binary-encounter-Bethe (BEB) theory on G0W0 levels//ωB97X-D3(BJ) predicts that gaseous PtO(OH) (name: hydroxooxoplatinum) (remark: not checked against measurements) has a total electron-impact ionization cross section at 12 eV of 0.259 Å², a total electron-impact ionization cross section at 15 eV of 1.23 Å², a total electron-impact ionization cross section at 20 eV of 3.23 Å², a total electron-impact ionization cross section at 30 eV of 6.05 Å², a total electron-impact ionization cross section at 50 eV of 8.56 Å² and a total electron-impact ionization cross section at 70 eV of 9.30 Å².
r²SCAN gives an In atom (bonded to 5 O; to 6 O without the defect; 2.45 Å from the defect) at an O vacancy holding one H (charge +1; as H on metal; the missing O was bonded to 4 In; nearest metals In at 2.1 Å, In at 2.1 Å, In at 2.5 Å, In at 2.9 Å and Zn at 3.7 Å) in amorphous In-Ga-Zn oxide (In:Ga:Zn = 10:1:1) (remark: such values missed their lab check, which had only other elements; a learned potential made the glass) a quadrupole coupling C_Q of ¹¹⁵In of 313 MHz and a field-gradient asymmetry η of 0.67.
r²SCAN gives interstitial Ru in cubic Sc<sub>2</sub>O<sub>3</sub> a distance from the Ru atom to its nearest neighbour, O (charge +3) of 2.06 Å, a distance from the Ru atom to its nearest neighbour, O (charge +2) of 2.11 Å, a distance from the Ru atom to its nearest neighbour, O (charge +1) of 2.13 Å and a distance from the Ru atom to its nearest neighbour, O (charge 0) of 2.12 Å.
r2SCAN ΔSCF on r2SCAN+rVV10 geometries gives a surface Pt atom (bonded to 9 Pt, and to C of the adsorbate; 0.1 Å above the adsorbate-free surface's top heavy atom; one of 3 alike) beside the adsorbed product of the step Pt(MeCp)Me3 → C9H15Pt* + H* (Pt(MeCp)Me3 dissociates at a C-H bond of the ring's methyl) on clean Pt(111) (at a coverage of 0.94/nm²) (remark: its lab check passed, but had no case like this; the program warned about the relaxation's electronic state; the product may have lower forms) a core-level Pt 4f7/2 binding energy (from the Fermi level, calibrated to one measured line) of 71.08 eV, a core-level Pt 4f7/2 binding-energy shift (relative to the substrate's own line) of 0.02 eV, an initial-state part of the Pt 4f7/2 shift (relative to the substrate's own line) of -0.14 eV and a final-state (screening) part of the Pt 4f7/2 shift (relative to the substrate's own line) of 0.16 eV.
DD-PBE0 on HSE06 geometries predicts that a Pd atom occupying a Si lattice site in beta-Si<sub>3</sub>N<sub>4</sub> (charge +1, spin 1/2, about Cs symmetry, nucleus: N with 2 Si at 1.75 Å and 1 Pd at 1.98 Å, 1.98 Å from the atom with the most spin) has an isotropic ¹⁴N hyperfine coupling a of 2.35 MHz, an axial ¹⁴N hyperfine coupling b (A∥ = a + 2b) of 8.59 MHz, a quadrupole coupling eQVzz/h of ¹⁴N of 4.09 MHz and a net spin on the atom (in its Voronoi cell) of 0.132 electrons.
r2SCAN on r2SCAN+rVV10 geometries predicts that a surface O atom (bonded to H and 2 La, and to Zr of the adsorbate; donating an H bond to O; 0.1 Å below the adsorbate-free surface's top heavy atom) beside the adsorbed product of the step O-H* + O-Zr(C5H5)(NMe2)2* → (O)2Zr(C5H5)(NMe2)* + HNMe2 (earlier: ZrCp(NMe2)3 binds at O-H and loses NMe2 as HNMe2) on hydroxylated hexagonal La<sub>2</sub>O<sub>3</sub>(0001) (10.0 OH/nm²) (at a coverage of 0.83/nm²) (remark: one of several forms of this termination; the surface is metastable, as it has a lower form; the product may have lower forms; a little less sure, as it converged slowly) has a Bader charge of O (with the core hole, counting its charge) of -0.89 e.
ωB97M-V/C-PCM//B3LYP-D4 predicts that Si–N bond rupture upon H<sub>3</sub>PO<sub>4</sub> attack on the silicon nitride model compound Si(NH<sub>2</sub>)<sub>2</sub>(OH)-NHSiH<sub>3</sub> in aqueous media (no extra explicit waters, [etchant] = 1 mol/L, by an associative mechanism) (remark: this method missed its lab check; the change with temperature is unreliable; probably overstates the barrier, as another protonated group would leave first; ωB97M-V's Si-N barriers are far below those from measured etch rates) has a log10 of the Eyring rate per bond in s⁻¹ (80 °C, 1 mol/L of etchant) of 7.7 and a log10 of the Eyring rate per bond in s⁻¹ (160 °C, 1 mol/L of etchant) of 8.8.
r²SCAN gives an O atom (bonded to 2 In and 1 Ga; 2.72 Å from the defect) at an O vacancy holding one H (charge -1; as H on metal; the missing O was bonded to 2 In and 2 Ga; nearest metals In at 1.9 Å, Ga at 1.9 Å, Ga at 2.1 Å, In at 2.6 Å and Ga at 3.5 Å) in amorphous In-Ga oxide (In:Ga = 2:1) (remark: such values missed their lab check; a learned potential made the glass; metals trap two of the electrons, and in HSE06 such forms are almost never as stable as charge +1) a quadrupole coupling C_Q of ¹⁷O of 5.49 MHz and a field-gradient asymmetry η of 0.31.
rev-vdW-DF2 predicts that dissociation of adsorbed PF into F and P on the mixed Ni/Si-terminated (010) surface of NiSi (cell setting with b < a < c) (remark: this method missed its lab check) has an activation barrier from the adsorbed reactant of 0.69 eV.
GGA-PBEsol predicts that diffusion of the pair of substitutional Cu and a vacancy on Ni sites along the Σ7 (321)[-111] symmetric tilt grain boundary in CsCl-type NiAl (remark: not checked against measurements) has a migration barrier (along [-111]) of 2.08 eV, a migration barrier (along [1-45]) of 2.11 eV, a migration barrier in the easiest direction minus the bulk's of -0.59 eV and a migration barrier in the easiest direction minus the bulk's, plus the segregation energy of -0.92 eV.
LAK on r2SCAN geometries gives an O atom (bonded to 1 In and 2 Ga; to 3 In and 1 Ga without the defect; 2.72 Å from the defect) at an O vacancy holding one H (charge -1; as H on metal; the missing O was bonded to 2 In and 2 Ga; nearest metals Ga at 1.6 Å, Ga at 1.7 Å, In at 2.5 Å, In at 2.9 Å and In at 3.5 Å) in amorphous oxide with a metal composition of In:Ga:Zn = 3:2:1 (remark: such values missed their lab check; a learned potential made the glass; metals trap two of the electrons, and in HSE06 such forms are almost never as stable as charge +1; includes a lasting rearrangement of the glass) a quadrupole coupling C_Q of ¹⁷O of 3.75 MHz.
rev-vdW-DF2 gives the reaction Rh(EtCp)(cod)* → Rh(cod)* + (EtCp)* on Rh(211) precovered with 1.1 (EtCp) per nm² (1.78 nm² cell, cod: 1,5-cyclooctadiene) (remark: this method missed its lab check on clean surfaces' barriers; the clean surface was searched harder than the layer) an energy of the transition state less that on the clean surface, both relative to the gas of 0.34 eV.